formula	symmetry	method	remark	formation energy from the elements [eV atom⁻¹]
LuInNb₂O₈	Cm	r²SCAN+D3(BJ)-ATM	doubtful: it includes the strain energy of another functional's geometry	-2.91
SrPd₂GeP	I4mm	r2SCAN meta-GGA	-	-0.83
V4S5Te3	P3m1	rVV10	-	-0.67
YAg₂GaSi	Cmcm	GGA-PBEsol	-	-0.46